Computed values

With r²SCAN+D3(BJ), we obtain for the (010) surface of SrCaAg (C2/m) (8.7 Å film) an E_surf of 0.7 J/m^2.
With r2SCAN, we obtain for a Bi₂InS₄I(010) slab (C2/m) (3.9 Å slab) an E_surf of 0.2 J/m^2.
Calculations on a HfTaSi(100) slab (P4/nmm) (11.3 Å slab) with PET-MAD-S 1.6 (machine-learned potential) yield an E_surf of 2.5 J/m^2.
With HISS, we obtain for the (100) surface of Ba6Au2Al (Fmmm) (8.5 Å film) (remark: doubtful: it includes the strain energy of another functional's geometry) an E_surf of 0.4 J/m^2.
With GAM, we obtain for a LaSc₂Al₂(100) slab (P4/mbm) (4.3 Å slab) (remark: doubtful: it includes the strain energy of another functional's geometry) an E_surf of 1.7 J/m^2.
With SevenNet-l3i5 (machine-learned potential), we obtain for the (001) surface of Sc2Ni6Si (C2/m) (10.7 Å film) an E_surf of 1.4 J/m^2.
With PBEsol, we obtain for a ScAuIn(112̄0) slab (P6̄m2) (7.0 Å slab) an E_surf of 1.3 J/m^2.
Calculations on a CoNi₂Al₄(0001) slab (R3̄m) (19.4 Å slab) with rev-vdW-DF2 (remark: doubtful: it includes the strain energy of another functional's geometry) yield an E_surf of 1.8 J/m^2.
With rev-vdW-DF2, we obtain for an ordered Hf₀.₅Ti₀.₅Ag(110) slab (P4mm) (7.1 Å slab) (remark: doubtful: it includes the strain energy of another functional's geometry) an E_surf of 1.8 J/m^2.
With PET-OMat-S (machine-learned potential), we obtain for an Ir₂ZnAl(110) slab (Fm3̄m) (6.3 Å slab) an E_surf of 1.9 J/m^2.
With WC, we obtain for the (100) surface of CoPt3 (I4/mmm) (7.6 Å film) (remark: doubtful: it includes the strain energy of another functional's geometry) an E_surf of 2.6 J/m^2.
With SevenNet-0 (machine-learned potential), we obtain for the (001) surface of LuBiO4 (P21/c) (7.6 Å film) an E_surf of 0.9 J/m^2.
Calculations on a TiPt₂Zn₂(001) slab (C2/m) (8.8 Å slab) with PBEsol yield an E_surf of 1.6 J/m^2.
With PET-MAD-S 1.6+D3(BJ) (machine-learned potential), we obtain for a CsTiSeS₂(110) slab (P1̄) (10.3 Å slab) an E_surf of 0.7 J/m^2.
Calculations on the (001) surface of Ta3Nb8 (C2/m) (12.4 Å film) with HSE12 (remark: doubtful: it includes the strain energy of another functional's geometry) yield an E_surf of 2.7 J/m^2.
Calculations on an α-ruthenium tetraphosphide(010) slab (P2₁/c) (7.0 Å slab) with r²SCAN+rVV10 (remark: doubtful: it includes the strain energy of another functional's geometry) yield an E_surf of 2.2 J/m^2.